Calculated properties

formula	space group	system	functional	remark	result
single Pd atom on freestanding monolayer 1H-MoSe₂ with a V_Mo defect	-	adsorption site, 80-atom periodic sheet	HSE06+rVV10 on r2SCAN+rVV10 geometries	-	highest filled level relative to the vacuum (on the atom's side) -5.43 eV; lowest empty level relative to the vacuum (on the atom's side) -4.41 eV
ruthenium	P6₃/mmc	Ar substituting for Ru at the basal ⟨a⟩ edge dislocation, slip vector 1/3⟨11-20⟩, slip plane (0001), line sense along ⟨1-100⟩, linear defect density 1 per 9.3 Å	RPBE on PBEsol geometries	the same calculation in r2SCAN missed its lab check in other metals	binding energy to the dislocation (positive if they attract) 3.63 eV